Calculated properties

Q: What does r²SCAN+rVV10 give for CaHg2Cd2O4(OH)Cl (space group C2/m)?
A: The mass density is 6.89 g/cm^3, the E_hull (compound itself excluded from the hull) is 62 meV atom⁻¹ and the energy of cohesion is 3.35 eV atom⁻¹.

Q: What does r²SCANh give for Cu2MoO4 (space group I41/amd)?
A: The calculated band gap is 2.41 eV.